First-principles data

Crystal, Symmetry, Theory, Result
KBaNbO4, I4mm, r2SCAN meta-GGA, mean atomic volume 15.6 Å3/atom
SrGeI4, P21/m, r2SCAN meta-GGA, optical dielectric constant calculated with r2SCAN 4.82
ScTiNCl2, P3m1, r2SCAN+rVV10, net magnetization 0.00 μB per atom
GeSiP2, P3m1, r2SCAN+rVV10, formation energy -0.07 eV/atom